According to r2SCAN meta-GGA, monoclinic AlTa2Nb4 (space group C2/m, monoclinic) has a mean distance between the aluminum site and the 14 closest atoms of 3.025 Å.